{"compound": "GaN", "space_group": "P6₃mc", "system": "wurtzite-type, uniaxial deformation normal to (101̄0) without Poisson relaxation", "method": "r²SCAN", "remark": "on a k-mesh that may miss the band edges", "theoretical Eg at 0% strain in tension [eV]": 2.31, "theoretical Eg at 1.2% strain in tension [eV]": 2.21, "theoretical Eg at 3% strain in tension [eV]": 2.05, "theoretical Eg at 6% strain in tension [eV]": 1.78, "theoretical Eg at 9% strain in tension [eV]": 1.48, "theoretical Eg at 12% strain in tension [eV]": 1.18}
{"compound": "GaAs", "space_group": "F4̄3m", "system": "stretched along [100], otherwise unconstrained", "method": "r²SCAN", "remark": "on a k-mesh that may miss the band edges", "theoretical Eg at 27.5% strain in tension [eV]": 0.00, "theoretical Eg at 30% strain in tension [eV]": 0.00, "theoretical Eg at 32.5% strain in tension [eV]": 0.00, "theoretical Eg at 35% strain in tension [eV]": 0.00}
{"compound": "ZrO₂", "space_group": "P4₂/nmc", "system": "tetragonal structure, in shear on (010) along [100], other stresses relaxed", "method": "HSE06 on r2SCAN geometries", "remark": "past the first instability in r2SCAN; on a coarse k-mesh that may miss the band edges", "bandgap at the r2SCAN peak stress [eV]": 4.52}
{"compound": "Si", "space_group": "Fd3̄m", "system": "stretched along [211], otherwise unconstrained", "method": "HSE06 on r2SCAN geometries", "remark": "on a coarse k-mesh that may miss the band edges", "bandgap at the r2SCAN peak stress [eV]": 0.00}
{"compound": "(311) twin boundary in rutile SnO2", "method": "HSE", "remark": "from thin grains and few k-points, so it can be tenths of an eV off", "theoretical gap energy Eg [eV]": 2.58, "highest occupied eigenvalue relative to the bulk VBM [eV]": 0.28, "energy of the lowest empty state relative to the bulk conduction-band edge [eV]": -0.04}
{"compound": "Ge", "space_group": "Fd-3m", "system": "in shear on (111) along [11-2], other stresses relaxed", "method": "r²SCAN", "remark": "on a k-mesh that may miss the band edges", "theoretical bandgap under a shear strain of 17.5% [eV]": 0.00, "theoretical bandgap under a shear strain of 21% [eV]": 0.00, "theoretical bandgap under a shear strain of 24.5% [eV]": 0.00, "theoretical bandgap under a shear strain of 28% [eV]": 0.00, "theoretical bandgap under a shear strain of 31.5% [eV]": 0.00, "theoretical bandgap under a shear strain of 35% [eV]": 0.00}
{"compound": "Σ29 (520)[001] symmetric tilt grain boundary in diamond-cubic C", "method": "HSE", "remark": "from thin grains and few k-points, so it can be tenths of an eV off", "theoretical gap energy Eg [eV]": 5.05, "highest occupied eigenvalue relative to the bulk VBM [eV]": -0.31, "energy of the lowest empty state relative to the bulk conduction-band edge [eV]": -0.62}
{"compound": "free-standing monolayer 2H-MoS2", "method": "G0W0 from r2SCAN", "theoretical forbidden energy gap [eV]": 2.49}